Calculated properties

TiSi2 in Cmcm, Pd migration by the vacancy mechanism, on Ti's site, paired with a vacancy of Ti, axes a < c < b by r2SCAN -> Bader charge of Pd (in the lowest state) -0.79 e, magnetic moment of Pd (in the lowest state) 0 μB, relaxation volume (in the lowest state) -0.6 Å³, shortest Pd-Si distance (in the lowest state) 2.37 Å, shortest Pd-Ti distance (in the lowest state) 3.05 Å
NiSi2 in Fm-3m, palladium-on-nickel substitution by r2SCAN -> Bader charge of Pd -1.40 e, magnetic moment of Pd 0 μB, relaxation volume 9.2 Å³, shortest Pd-Si distance 2.44 Å